Relaxed structures from a DFT study of Sr on Al's site in InAl7N8 (Cm)

They can include metastable forms and reference structures, such as a clean host or a free molecule. Learned potentials proposed many of the starting structures, and made any amorphous part.

A periodic cell (Al27In4N32Sr, charge -1), relaxed in r2SCAN:
64
Lattice="-5.0701 6.3149 5.4776 5.0701 6.3149 -5.4776 -5.1002 6.3149 -5.4806" pbc="T T T"
Al 0.075 11.007 -8.211
N -0.75 9.5 -7.441
Sr -2.476 12.63 -7.353
Al -2.658 9.416 -7.341
N -0.086 12.63 -7.269
Al -2.658 15.844 -7.34
N -3.017 6.315 -5.48
In 5.043 6.316 -5.476
N -3.177 9.486 -5.463
In -0.003 9.489 -5.487
N 2.1 9.539 -5.517
N -3.179 15.775 -5.463
Al -0.031 6.315 -5.445
N 1.92 6.316 -5.431
Al -5.127 9.474 -5.44
Al -5.128 15.787 -5.44
N -3.104 12.63 -5.114
Al -2.552 7.898 -4.57
Al 2.506 7.975 -4.567
N -0.703 7.787 -4.527
N -0.667 11.168 -4.454
N -5.767 8.002 -4.442
N -5.756 10.918 -4.445
Al -2.568 11.043 -4.439
Al -2.568 14.218 -4.439
N -5.756 14.342 -4.445
N -5.768 17.258 -4.442
N 1.725 4.422 -2.92
N 1.724 8.209 -2.919
N -3.106 4.669 -2.77
Al -0.087 4.699 -2.77
Al -0.087 7.931 -2.77
N -3.106 7.961 -2.77
Al -4.995 7.939 -2.733
Al -5.107 11.025 -2.711
Al -0.015 11.076 -2.71
Al -5.107 14.235 -2.711
N -3.204 11.008 -2.64
N -3.204 14.253 -2.64
N -0.718 6.315 -1.99
N -5.82 9.446 -1.963
N -0.741 12.63 -1.956
N -0.604 3.121 -1.794
Al -2.488 3.162 -1.824
Al -2.711 6.315 -1.836
Al -2.489 9.469 -1.824
N -0.605 9.509 -1.794
Al -7.586 12.63 -1.816
N -5.666 12.63 -1.816
Al -2.627 12.63 -1.814
In -0.044 6.314 -0.002
N -2.971 9.407 -0.039
In -5.074 9.456 -0.01
Al -4.995 6.316 0.084
N -3.067 6.315 0.085
Al -7.621 11.046 0.907
Al -2.564 10.971 0.91
Al -2.516 4.737 0.98
N -5.737 7.778 1.024
Al -2.516 7.894 0.979
N -5.773 11.158 0.951
N -3.176 4.813 2.775
N -3.176 7.817 2.774
Al -5.085 7.868 2.768

A periodic cell (Al27In4N32Sr, charge +1, atomic moments summing to 1.5 μB), relaxed in r2SCAN with forces of up to 0.20 eV/Å left:
64
Lattice="-5.0701 6.3149 5.4776 5.0701 6.3149 -5.4776 -5.1002 6.3149 -5.4806" pbc="T T T"
Al 0.059 11.027 -8.208
N -0.74 9.497 -7.445
Al -2.619 9.382 -7.314
Sr -2.61 12.632 -7.322
N -0.22 12.63 -7.27
N -3.169 9.486 -5.468
In 0 9.496 -5.494
N 2.106 9.53 -5.507
N -3.169 15.774 -5.467
Al -0.032 6.315 -5.449
N 1.924 6.315 -5.422
Al -5.117 9.462 -5.446
Al -5.118 15.798 -5.446
N -3.144 12.63 -5.012
Al -2.548 7.891 -4.565
Al 2.542 7.96 -4.61
N -0.692 7.792 -4.526
N -5.742 10.913 -4.45
N -0.671 11.177 -4.47
N -5.741 14.346 -4.451
N -5.756 17.26 -4.45
N -5.756 8 -4.449
Al -2.542 10.977 -4.405
Al -2.542 14.283 -4.404
N 1.735 4.399 -2.923
N 1.733 8.237 -2.924
N -3.112 4.683 -2.762
Al -0.128 4.682 -2.776
N -3.111 7.947 -2.763
Al -0.132 7.947 -2.776
Al -5.011 7.917 -2.729
Al -5.105 11.026 -2.704
Al -0.023 11.086 -2.718
Al -5.105 14.234 -2.705
N -3.203 11.013 -2.64
N -3.203 14.247 -2.639
N -0.675 6.314 -1.994
N -5.809 9.447 -1.966
N -0.737 12.63 -1.954
N -0.602 3.122 -1.802
Al -2.494 3.168 -1.822
Al -2.687 6.315 -1.843
Al -2.494 9.462 -1.822
N -0.602 9.508 -1.803
Al -7.688 9.567 -1.834
Al -7.576 12.63 -1.821
N -5.661 12.63 -1.821
Al -2.616 12.63 -1.804
In -0.122 6.315 0.003
N -2.963 9.415 -0.03
In -5.069 9.45 -0.015
N -8.068 12.63 -0.009
In -0.002 12.63 -0.002
Al -4.991 6.315 0.056
N -3.057 6.315 0.066
Al -2.529 10.984 0.871
Al -7.618 11.055 0.914
Al -2.517 4.736 0.971
N -5.741 7.768 1.008
Al -2.517 7.895 0.972
N -5.763 11.153 0.952
N -3.179 4.803 2.761
N -3.178 7.826 2.761
Al -5.092 7.86 2.76

A periodic cell (Al27In4N32Sr, charge +3), relaxed in r2SCAN with forces of up to 0.99 eV/Å left:
64
Lattice="-5.0701 6.3149 5.4776 5.0701 6.3149 -5.4776 -5.1002 6.3149 -5.4806" pbc="T T T"
Al 0.048 11.014 -8.213
N -0.76 9.503 -7.44
Al -2.587 9.307 -7.146
Sr -2.189 13.317 -6.751
N -3.514 11.559 -6.127
In -5.051 6.35 -5.511
Al -0.012 6.316 -5.471
N 1.926 6.335 -5.495
In 0.018 9.48 -5.479
N 2.11 9.534 -5.463
Al -5.093 15.806 -5.478
N -3.14 15.786 -5.509
N -3.194 9.204 -5.378
Al -5.126 9.398 -5.424
Al -2.487 7.765 -4.502
N -0.65 7.767 -4.531
Al 2.507 7.937 -4.528
N -5.789 7.963 -4.45
Al -2.576 10.745 -4.522
N -5.708 10.91 -4.481
N -0.753 11.194 -4.519
N -5.682 14.36 -4.464
N -5.738 17.277 -4.465
Al -2.444 14.701 -4.192
N 1.735 8.161 -2.879
N -3.101 4.625 -2.797
Al -0.085 7.931 -2.77
Al -4.959 7.954 -2.799
N -3.109 7.981 -2.754
N -3.188 11.044 -2.755
Al -0.054 11.107 -2.751
Al -0.282 4.816 -2.671
Al -5.098 11.038 -2.737
Al -5.114 14.238 -2.702
N -3.211 14.268 -2.629
N -0.889 6.401 -2.009
N -5.837 9.441 -1.992
Al -7.756 9.629 -1.957
N -0.723 12.659 -1.976
Al -2.471 9.477 -1.865
Al -2.594 12.645 -1.884
Al -7.576 12.651 -1.854
N -0.594 3.136 -1.814
N 1.518 4.681 -1.818
N -5.073 6.317 -1.792
Al -2.83 6.341 -1.834
N -0.592 9.543 -1.81
N -5.66 12.63 -1.842
Al -2.499 3.193 -1.74
In -0.242 6.344 -0.062
In -5.043 9.474 -0.06
N -2.952 9.469 -0.016
N -8.032 12.579 -0.036
Al -4.904 6.278 0.105
N -3.026 6.351 0.115
Al -2.389 11.092 0.576
Al -7.563 11.087 0.904
Al -2.491 4.747 0.97
N -5.805 7.766 0.971
Al -2.475 7.945 0.985
N -5.673 11.145 0.998
N -3.207 4.869 2.716
N -3.168 7.909 2.747
Al -5.068 7.88 2.757

A periodic cell (Al27In4N32Sr, charge +3, atomic moments summing to 1.4 μB), relaxed in r2SCAN with forces of up to 0.72 eV/Å left:
64
Lattice="-5.0701 6.3149 5.4776 5.0701 6.3149 -5.4776 -5.1002 6.3149 -5.4806" pbc="T T T"
Al 0.059 11.017 -8.208
N -0.752 9.501 -7.437
Al -2.584 9.321 -7.173
Sr -2.216 13.246 -6.869
N -3.518 11.463 -6.202
In -5.059 6.344 -5.503
Al -0.012 6.318 -5.456
N 1.929 6.342 -5.485
In 0.021 9.475 -5.476
N 2.106 9.536 -5.479
Al -5.098 15.808 -5.473
N -3.144 15.786 -5.507
N -3.19 9.237 -5.393
Al -5.139 9.414 -5.431
Al -2.489 7.779 -4.503
N -0.658 7.77 -4.52
Al 2.511 7.955 -4.532
Al -2.574 10.752 -4.485
N -0.757 11.196 -4.521
N -5.684 14.353 -4.463
N -5.737 17.276 -4.455
N -5.78 7.971 -4.443
N -5.743 10.895 -4.448
Al -2.449 14.665 -4.226
N 1.729 8.211 -2.893
N -3.098 4.632 -2.795
Al -0.081 7.948 -2.766
Al -4.945 7.963 -2.79
Al -0.24 4.772 -2.668
N -3.094 7.989 -2.75
Al -5.115 11.033 -2.716
N -3.203 11.045 -2.743
Al -0.056 11.107 -2.743
Al -5.115 14.234 -2.699
N -3.215 14.26 -2.65
N 1.656 4.748 -1.982
N -0.841 6.383 -2.007
N -5.834 9.436 -1.977
N -0.73 12.657 -1.971
Al -7.75 9.643 -1.941
Al -2.6 12.648 -1.875
N -0.615 3.127 -1.809
Al -2.502 3.187 -1.757
N -5.047 6.325 -1.787
Al -2.827 6.335 -1.837
Al -2.474 9.484 -1.842
N -0.602 9.546 -1.802
N -5.661 12.632 -1.827
Al -7.577 12.662 -1.843
In -0.296 6.306 -0.033
In -5.047 9.471 -0.049
N -2.954 9.483 0.003
N -8.036 12.592 -0.024
Al -4.9 6.285 0.104
N -3.008 6.351 0.116
Al -2.399 11.102 0.625
Al -7.565 11.089 0.911
Al -2.519 4.732 0.99
N -5.805 7.754 0.963
Al -2.483 7.952 0.996
N -5.675 11.143 1.009
N -3.216 4.884 2.735
Al -5.086 7.881 2.758
N -3.183 7.914 2.754

A periodic cell (Al27In4N32Sr, atomic moments summing to 0.7 μB), relaxed in r2SCAN with forces of up to 0.16 eV/Å left:
64
Lattice="-5.0701 6.3149 5.4776 5.0701 6.3149 -5.4776 -5.1002 6.3149 -5.4806" pbc="T T T"
Al 0.058 11.014 -8.218
N -0.746 9.5 -7.443
Al -2.647 9.424 -7.348
N -0.147 12.63 -7.27
Al -2.648 15.846 -7.347
Sr -2.538 12.654 -7.226
Al -5.124 9.461 -5.452
N -3.175 9.491 -5.471
In 0.005 9.486 -5.494
N 2.109 9.53 -5.514
Al -5.123 15.797 -5.451
N -3.173 15.766 -5.472
Al -0.033 6.316 -5.449
N 1.916 6.316 -5.43
N -3.17 12.625 -4.951
Al -2.552 7.893 -4.574
Al 2.518 7.957 -4.569
N -0.702 7.791 -4.531
N -5.76 8.001 -4.455
N -0.674 11.177 -4.473
N -5.759 17.257 -4.456
N -5.742 10.912 -4.448
Al -2.549 10.967 -4.396
N -5.74 14.344 -4.449
Al -2.549 14.287 -4.395
N 1.753 4.475 -2.895
N 1.742 8.175 -2.911
N -3.115 4.671 -2.774
Al -0.075 4.699 -2.78
Al -0.087 7.935 -2.782
N -3.114 7.96 -2.771
Al -5.009 7.93 -2.741
Al -5.114 11.021 -2.7
Al -0.016 11.079 -2.719
Al -5.113 14.237 -2.7
N -3.21 11.012 -2.63
N -3.208 14.246 -2.631
N -0.713 6.316 -1.999
N -5.82 9.442 -1.965
N -0.74 12.629 -1.966
Al -2.715 6.315 -1.854
N -0.598 3.126 -1.809
Al -2.484 3.172 -1.822
Al -2.487 9.461 -1.817
N -0.6 9.505 -1.806
Al -7.589 12.632 -1.824
N -5.668 12.629 -1.824
Al -2.619 12.629 -1.794
In -0.136 6.312 -0.016
N -2.962 9.419 -0.029
In -5.066 9.457 -0.016
N -8.083 12.63 -0.011
In -0.021 12.629 -0.007
Al -4.971 6.314 0.07
N -3.048 6.315 0.073
Al -2.552 10.991 0.92
Al -7.62 11.052 0.904
N -5.769 11.155 0.949
Al -2.516 4.727 0.976
N -5.744 7.765 1.004
Al -2.515 7.904 0.977
N -3.176 4.806 2.762
N -3.175 7.828 2.764
Al -5.084 7.865 2.76

A periodic cell (Al27In4N32Sr, charge +2, atomic moments summing to 2.2 μB), relaxed in r2SCAN with forces of up to 0.11 eV/Å left:
64
Lattice="-5.0701 6.3149 5.4776 5.0701 6.3149 -5.4776 -5.1002 6.3149 -5.4806" pbc="T T T"
Al 0.064 10.96 -8.244
N -0.748 9.492 -7.438
Al -2.629 9.376 -7.309
Sr -2.551 12.631 -7.337
N -0.155 12.63 -7.267
Al -5.127 9.466 -5.451
N -3.176 9.477 -5.461
In -0.002 9.479 -5.489
N 2.099 9.525 -5.503
N -3.176 15.783 -5.461
Al -0.037 6.315 -5.444
N 1.918 6.315 -5.429
N -3.13 12.63 -5.032
Al -2.556 7.88 -4.57
Al 2.532 7.952 -4.611
N -0.701 7.788 -4.511
N -5.764 7.994 -4.456
N -5.748 10.916 -4.451
N -0.679 11.169 -4.477
N -5.748 14.344 -4.451
N -5.764 17.266 -4.456
Al -2.549 10.965 -4.408
Al -2.549 14.295 -4.408
N 1.747 4.414 -2.908
N 1.747 8.218 -2.909
Al -0.111 4.683 -2.771
Al -0.113 7.947 -2.771
Al -5.006 7.985 -2.767
N -3.12 4.714 -2.744
N -3.119 7.917 -2.744
Al -5.112 11.037 -2.705
Al -0.031 11.082 -2.717
Al -5.113 14.223 -2.705
N -3.21 11.006 -2.648
N -3.21 14.254 -2.647
N -0.638 6.315 -1.99
N -5.817 9.453 -1.96
N -0.749 12.63 -1.967
N -0.61 3.128 -1.806
Al -2.499 3.165 -1.813
Al -2.583 6.315 -1.842
Al -2.499 9.466 -1.813
N -0.609 9.503 -1.806
Al -7.699 9.57 -1.83
Al -7.581 12.63 -1.824
N -5.668 12.63 -1.815
Al -2.626 12.63 -1.814
N -3.06 6.315 0.04
In -0.107 6.315 0.013
N -2.97 9.421 -0.026
In -5.072 9.466 -0.01
Al -0.027 9.479 0.03
N -8.077 12.63 -0.014
In -0.008 12.63 -0.022
Al -4.975 6.315 0.133
Al -2.538 10.993 0.868
Al -7.626 11.065 0.908
Al -2.522 4.725 0.974
N -5.749 7.776 1.001
Al -2.522 7.905 0.974
N -5.771 11.157 0.967
N -3.188 4.805 2.756
N -3.188 7.826 2.756
Al -5.101 7.864 2.761

A periodic cell (Al27In4N32Sr, charge -1), relaxed in r2SCAN with forces of up to 0.15 eV/Å left:
64
Lattice="-5.0701 6.3149 5.4776 5.0701 6.3149 -5.4776 -5.1002 6.3149 -5.4806" pbc="T T T"
Al -0.035 11.038 -8.202
Al -2.664 9.544 -7.358
N -0.756 9.473 -7.449
Al -2.52 12.623 -7.279
N -0.629 12.588 -7.268
Al -2.633 15.797 -7.274
N -3.338 9.821 -5.66
In 0.052 9.502 -5.523
N 2.165 9.478 -5.506
In -5.091 12.626 -5.488
N -2.994 12.695 -5.463
Al -0.042 12.618 -5.43
N -3.189 15.728 -5.434
Al -5.123 15.776 -5.428
Al -2.588 11.113 -4.566
N -0.201 7.767 -4.479
Sr -2.559 7.938 -4.485
Al 2.5 7.885 -4.525
N -5.712 8.019 -4.457
N -5.784 10.968 -4.451
N -0.704 11.139 -4.477
Al -2.545 14.215 -4.516
N -5.771 14.308 -4.463
N -5.743 17.248 -4.458
N 1.879 4.819 -2.769
N -3.191 4.731 -2.713
Al -0.032 4.776 -2.748
Al 0.086 7.869 -2.696
N 1.982 7.875 -2.663
Al -5.106 11.026 -2.728
N -3.188 11.009 -2.724
Al -0.036 11.045 -2.738
Al -5.12 14.219 -2.724
N -3.2 14.223 -2.717
Al -5.169 7.916 -2.64
N -3.357 7.921 -2.276
N -0.743 6.334 -1.964
N -0.723 12.624 -2.003
Al -2.503 3.158 -1.855
N -0.611 3.163 -1.874
N -5.842 9.514 -1.931
Al -7.602 12.56 -1.887
Al -2.592 12.618 -1.861
N -0.59 9.455 -1.808
N -5.66 12.623 -1.829
Al -2.643 6.312 -1.729
Al -2.525 9.473 -1.722
N -8.142 12.319 -0.184
Al -0.077 3.221 -0.008
In -5.052 9.468 -0.005
Al -5.008 12.594 0.005
N -3.062 12.588 -0.025
In -0.014 12.619 -0.032
N -3.17 6.274 0.107
N -2.956 9.499 0.099
Al -7.63 10.986 0.925
Al -2.537 4.709 0.963
N -5.735 7.782 1.006
Al -2.544 7.886 0.976
Al -2.501 11.072 0.963
N -5.748 11.167 0.99
N -3.207 4.692 2.713
Al -5.086 7.876 2.747
N -3.175 7.875 2.781

A periodic cell (Al27In4N32Sr, charge +1, atomic moments summing to 1.5 μB), relaxed in r2SCAN with forces of up to 0.12 eV/Å left:
64
Lattice="-5.0701 6.3149 5.4776 5.0701 6.3149 -5.4776 -5.1002 6.3149 -5.4806" pbc="T T T"
Al -0.041 11.05 -8.191
N -0.756 9.476 -7.442
Al -2.658 9.549 -7.35
Al -2.52 12.619 -7.281
N -0.626 12.608 -7.268
Al -2.63 15.802 -7.285
N -3.298 9.777 -5.614
In 0.036 9.549 -5.533
N 2.14 9.459 -5.48
In -5.098 12.626 -5.474
N -2.998 12.694 -5.469
Al -0.046 12.634 -5.424
N -3.198 15.733 -5.447
Al -5.139 15.774 -5.422
Sr -2.569 7.827 -4.569
N -0.176 7.749 -4.47
Al 2.573 7.898 -4.512
N -5.664 8.024 -4.462
N -5.797 10.962 -4.452
Al -2.588 11.116 -4.549
N -0.705 11.152 -4.466
Al -2.548 14.207 -4.512
N -5.78 14.312 -4.458
N -5.75 17.247 -4.448
N 1.872 4.812 -2.754
N -3.195 4.734 -2.702
Al -0.033 4.781 -2.731
N 1.964 7.881 -2.695
Al -5.105 11.022 -2.733
N -3.193 11.032 -2.714
Al -0.045 11.051 -2.732
Al -5.115 14.233 -2.728
N -3.204 14.236 -2.714
Al -5.133 7.918 -2.639
Al 0.073 7.88 -2.62
N -3.307 7.932 -2.364
N -0.745 6.34 -1.962
Al -7.579 12.571 -1.971
N -0.723 12.633 -1.999
N -0.614 3.175 -1.853
N -5.842 9.505 -1.94
Al -2.597 12.637 -1.872
Al -2.506 3.156 -1.845
N -0.591 9.467 -1.801
N -5.666 12.633 -1.814
Al -2.641 6.326 -1.732
Al -2.526 9.482 -1.745
N -8.181 12.186 -0.249
Al -0.054 3.235 -0.007
In -5.059 9.467 -0.009
Al -4.966 12.534 -0.03
N -3.052 12.623 -0.003
In -0.089 12.609 -0.031
N -3.175 6.288 0.099
N -2.963 9.51 0.082
Al -2.547 4.725 0.958
N -5.741 7.795 1.016
Al -2.552 7.9 0.969
Al -7.616 10.913 0.984
Al -2.515 11.061 0.981
N -5.76 11.191 0.995
N -3.214 4.702 2.721
Al -5.09 7.892 2.753
N -3.175 7.883 2.794

A periodic cell (Al27In4N32Sr, charge +3), relaxed in r2SCAN with forces of up to 0.88 eV/Å left:
64
Lattice="-5.0701 6.3149 5.4776 5.0701 6.3149 -5.4776 -5.1002 6.3149 -5.4806" pbc="T T T"
Al -0.034 11.048 -8.17
Al -2.628 9.46 -7.566
N -0.765 9.468 -7.439
Al 2.544 9.442 -7.252
Al -2.473 12.609 -7.259
N -0.592 12.578 -7.24
N -3.471 7.492 -6.072
N -3.614 8.779 -5.966
In 0.015 9.497 -5.505
N -3.006 12.558 -5.452
In 4.874 6.376 -5.428
N 2.172 9.51 -5.446
N -3.197 15.729 -5.428
Al -5.126 15.779 -5.442
Al -2.579 14.15 -4.543
N -5.724 14.296 -4.492
N 0.084 7.757 -4.437
Al 2.27 7.865 -4.424
N -5.745 10.936 -4.441
N -0.627 11.146 -4.421
N -5.678 17.252 -4.446
N -5.95 7.974 -4.34
Al -2.415 11.319 -4.295
Sr -2.169 7.182 -4.203
N -3.184 4.728 -2.67
Al -0.026 4.809 -2.718
N 1.883 4.797 -2.738
Al -5.109 11.039 -2.708
N -3.188 11.044 -2.679
Al 0.03 11.068 -2.661
Al -5.096 14.236 -2.743
N -3.186 14.226 -2.713
Al -5.172 7.925 -2.638
Al 0.159 7.92 -2.589
N 2.001 7.889 -2.508
N -3.331 7.917 -2.351
Al -7.573 12.797 -2.082
N -0.776 6.37 -1.987
N -0.677 12.661 -1.989
N -0.62 3.176 -1.875
N -5.796 9.536 -1.904
Al -7.633 9.512 -1.758
Al -2.505 9.473 -1.781
N -0.57 9.487 -1.801
N -5.696 12.673 -1.793
Al -2.552 12.651 -1.816
Al -2.676 6.306 -1.645
Al -5.081 6.319 0.048
In -0.01 6.269 -0.026
In -4.995 9.467 -0.008
N -2.915 9.53 0.035
N -3.017 12.545 -0.019
Al -4.889 12.579 -0.047
Al -0.404 3.076 0.069
N -3.16 6.264 0.124
Al -2.491 7.904 0.819
Al -2.529 4.736 1.027
N -5.788 7.795 0.962
Al -2.468 11.054 0.961
N -5.821 11.229 0.976
Al -7.508 10.554 1.209
N -3.202 7.941 2.492
Al -5.098 7.899 2.672
N -3.148 4.804 2.857

A periodic cell (Al27In4N32Sr, charge +3, atomic moments summing to 1.4 μB), relaxed in r2SCAN with forces of up to 0.73 eV/Å left:
64
Lattice="-5.0701 6.3149 5.4776 5.0701 6.3149 -5.4776 -5.1002 6.3149 -5.4806" pbc="T T T"
Al -0.035 11.056 -8.175
Al -2.621 9.471 -7.553
N -0.759 9.472 -7.457
Al 2.539 9.439 -7.255
Al -2.473 12.6 -7.253
N -0.597 12.578 -7.237
N -3.486 7.602 -6.1
N -3.44 8.901 -5.841
In 4.808 6.376 -5.473
In 0.008 9.495 -5.522
N 2.165 9.497 -5.45
N -3.004 12.548 -5.446
Al -0.019 12.628 -5.422
N -3.189 15.726 -5.422
Al -5.122 15.776 -5.44
Al -2.57 14.137 -4.536
N -5.733 14.298 -4.489
N -5.675 17.258 -4.455
N 0.088 7.749 -4.444
Al 2.274 7.867 -4.426
N -5.898 7.993 -4.358
N -5.741 10.936 -4.448
N -0.64 11.132 -4.433
Al -2.437 11.256 -4.323
Sr -2.203 7.271 -4.2
N -3.191 4.731 -2.67
Al -0.039 4.8 -2.725
N 1.872 4.793 -2.729
Al -5.111 11.028 -2.71
N -3.194 11.026 -2.683
Al 0.016 11.049 -2.682
Al -5.1 14.235 -2.745
N -3.194 14.22 -2.715
Al -5.166 7.917 -2.626
Al 0.158 7.905 -2.599
N 2.004 7.878 -2.514
N -3.338 7.91 -2.304
Al -7.582 12.764 -2.092
N -0.772 6.359 -1.983
N -0.694 12.641 -2.018
N -0.639 3.173 -1.88
N -5.801 9.529 -1.908
Al -7.636 9.5 -1.756
Al -2.505 9.466 -1.765
N -0.566 9.475 -1.801
Al -2.57 12.635 -1.846
N -5.708 12.669 -1.79
Al -2.669 6.298 -1.633
Al -0.366 3.101 0.03
In -0.006 6.281 -0.023
In -5 9.469 -0.008
N -2.996 12.545 -0.024
Al -4.886 12.572 -0.041
N -3.16 6.254 0.141
N -2.918 9.53 0.05
Al -2.496 7.9 0.826
Al -2.527 4.715 1.018
N -5.778 7.796 0.974
Al -2.474 11.048 0.976
N -5.824 11.233 0.968
Al -7.515 10.582 1.203
N -3.192 7.938 2.522
Al -5.098 7.9 2.69
N -3.156 4.788 2.851

A periodic cell (Al27In4N32Sr, atomic moments summing to 0.7 μB), relaxed in r2SCAN with forces of up to 0.18 eV/Å left:
64
Lattice="-5.0701 6.3149 5.4776 5.0701 6.3149 -5.4776 -5.1002 6.3149 -5.4806" pbc="T T T"
Al -0.033 11.042 -8.191
Al -2.652 9.545 -7.366
N -0.752 9.475 -7.437
Al -2.518 12.627 -7.28
N -0.624 12.6 -7.27
Al -2.631 15.791 -7.28
N -3.336 9.824 -5.643
In 0.056 9.51 -5.514
N 2.165 9.477 -5.494
N -2.998 12.691 -5.466
Al -0.044 12.626 -5.429
N -3.193 15.727 -5.44
Al -5.129 15.769 -5.428
Sr -2.57 7.896 -4.566
N -0.219 7.756 -4.48
Al 2.509 7.89 -4.516
N -5.705 8.019 -4.462
Al -2.58 11.125 -4.543
N -0.701 11.145 -4.473
Al -2.544 14.209 -4.513
N -5.773 14.311 -4.453
N -5.788 10.975 -4.447
N -5.74 17.243 -4.45
N 1.877 4.813 -2.759
N -3.19 4.73 -2.707
Al -0.034 4.783 -2.743
Al 0.074 7.87 -2.682
N 1.972 7.875 -2.669
Al -5.104 11.027 -2.725
N -3.187 11.023 -2.717
Al -0.037 11.042 -2.735
Al -5.114 14.224 -2.719
N -3.197 14.227 -2.714
Al -5.156 7.92 -2.646
N -3.329 7.929 -2.342
N -0.743 6.335 -1.962
N -0.714 12.626 -2
N -0.606 3.17 -1.865
N -5.839 9.511 -1.933
Al -7.59 12.558 -1.923
Al -2.588 12.627 -1.858
Al -2.501 3.157 -1.846
N -0.589 9.458 -1.805
N -5.664 12.627 -1.816
Al -2.639 6.319 -1.736
Al -2.521 9.477 -1.737
N -8.173 12.246 -0.21
Al -0.095 3.23 -0.004
In 0.002 6.319 -0.004
In -5.055 9.469 -0.006
Al -4.983 12.583 0
N -3.051 12.595 -0.015
In -0.062 12.615 -0.024
N -3.174 6.286 0.099
N -2.958 9.5 0.089
Al -2.541 4.721 0.961
N -5.736 7.788 1.012
Al -2.545 7.891 0.974
Al -7.624 10.947 0.957
Al -2.503 11.065 0.968
N -5.754 11.18 0.991
N -3.209 4.693 2.719
Al -5.084 7.883 2.749
N -3.171 7.876 2.793

A periodic cell (Al27In4N32Sr, charge +2, atomic moments summing to 2.2 μB), relaxed in r2SCAN with forces of up to 0.23 eV/Å left:
64
Lattice="-5.0701 6.3149 5.4776 5.0701 6.3149 -5.4776 -5.1002 6.3149 -5.4806" pbc="T T T"
Al -0.044 11.039 -8.202
Al -2.644 9.533 -7.372
N -0.751 9.471 -7.45
Al -2.528 12.609 -7.287
N -0.625 12.602 -7.27
Al -2.63 15.808 -7.286
N -3.296 9.786 -5.627
In 0.039 9.537 -5.542
N 2.15 9.456 -5.485
In -5.095 12.632 -5.476
N -2.999 12.687 -5.478
N -3.191 15.739 -5.452
Al -0.056 12.63 -5.422
Al -5.125 15.77 -5.422
N -0.216 7.752 -4.473
Sr -2.62 7.893 -4.486
Al 2.57 7.89 -4.523
N -5.643 8.019 -4.466
N -5.791 10.962 -4.46
Al -2.567 11.132 -4.546
N -0.694 11.144 -4.471
Al -2.548 14.209 -4.516
N -5.778 14.312 -4.464
N -5.755 17.243 -4.459
N 1.875 4.803 -2.759
N -3.197 4.727 -2.712
Al -0.029 4.776 -2.739
N 1.978 7.88 -2.702
Al -5.106 11.027 -2.737
N -3.188 11.02 -2.725
Al -0.029 11.057 -2.739
Al -5.113 14.226 -2.733
N -3.204 14.228 -2.724
Al -5.235 7.912 -2.637
Al 0.09 7.878 -2.63
N -3.339 7.921 -2.249
N -0.743 6.343 -1.973
N -0.723 12.629 -2.002
Al -2.507 3.141 -1.856
N -0.614 3.173 -1.859
N -5.833 9.51 -1.934
Al -7.574 12.583 -1.945
Al -2.596 12.641 -1.873
N -0.583 9.464 -1.812
N -5.659 12.628 -1.823
Al -2.605 6.237 -1.709
Al -2.484 9.557 -1.712
N -8.155 12.258 -0.208
Al -0.079 3.235 -0.021
In -5.081 9.47 0.01
Al -4.984 12.541 -0.034
N -3.064 12.62 -0.009
In -0.072 12.598 -0.042
N -3.181 6.294 0.087
N -2.976 9.493 0.073
Al -2.543 4.72 0.964
N -5.744 7.787 1.014
Al -2.545 7.893 0.975
Al -7.615 10.933 0.969
Al -2.52 11.065 0.971
N -5.757 11.192 0.996
N -3.202 4.713 2.726
Al -5.089 7.887 2.749
N -3.173 7.881 2.785

A periodic cell (Al27In4N32Sr, charge -1), relaxed in r2SCAN with forces of up to 0.14 eV/Å left:
64
Lattice="-5.0701 6.3149 5.4776 5.0701 6.3149 -5.4776 -5.1002 6.3149 -5.4806" pbc="T T T"
Al -0.049 10.973 -8.174
N -0.755 9.408 -7.469
Al -2.626 9.457 -7.327
Al -2.553 12.552 -7.253
Al -2.703 15.854 -7.26
N -0.726 12.279 -7.087
N -2.956 6.324 -5.479
Al -0.035 6.311 -5.473
N -3.167 9.462 -5.466
In -0.042 9.519 -5.528
N 2.045 9.518 -5.502
In -5.105 12.627 -5.446
N -3.021 12.623 -5.421
Al -0.057 12.553 -5.392
Al -5.121 15.796 -5.403
N -3.207 15.791 -5.397
Al 2.464 7.899 -4.604
N -0.567 7.795 -4.503
Al -2.44 7.893 -4.539
N -5.756 10.916 -4.458
Al -2.572 11.036 -4.505
Al -2.553 14.207 -4.524
N -5.774 14.322 -4.466
N -5.756 17.278 -4.454
N -0.711 11.115 -4.399
N -3.19 4.739 -2.716
N 1.881 4.722 -2.734
Al -0.003 4.761 -2.744
Sr -5.143 7.928 -2.707
N -2.78 7.92 -2.717
Al -0.016 7.876 -2.718
N 1.959 7.872 -2.704
N -3.204 11.017 -2.697
Al -5.127 11.112 -2.697
Al -0.019 11.074 -2.71
Al -5.092 14.226 -2.74
N -3.18 14.227 -2.715
N -0.736 12.621 -1.995
N -0.595 3.188 -1.897
N -0.633 6.29 -1.929
Al -2.507 3.17 -1.836
Al -2.513 6.309 -1.823
Al -2.409 9.485 -1.811
N -0.495 9.498 -1.77
N -5.989 9.85 -1.75
Al -7.582 12.635 -1.841
Al -2.609 12.625 -1.827
N -5.67 12.703 -1.835
Al -0.035 3.177 -0.061
N -3.15 6.314 0.022
In -5.071 9.511 0.037
N -2.953 9.472 0.006
N -3.186 12.594 0.001
N -0.812 1.704 0.613
Al -2.544 4.727 0.955
N -5.74 7.772 0.986
Al -2.548 7.891 0.953
Al -7.613 11.06 0.957
Al -2.534 11.059 0.953
N -5.748 11.204 1.031
N -3.213 4.796 2.74
Al -5.11 7.874 2.741
N -3.2 7.872 2.754
In -5.042 6.302 5.424
